Crystal & Symmetry & Functional & Energy of mixing from ZrN and ZrC in the Fm-3m structure [meV/atom] \\
\hline
CNZr$_2$ & No. 123 & SevenNet-0 (machine-learned potential) & -53.13 \\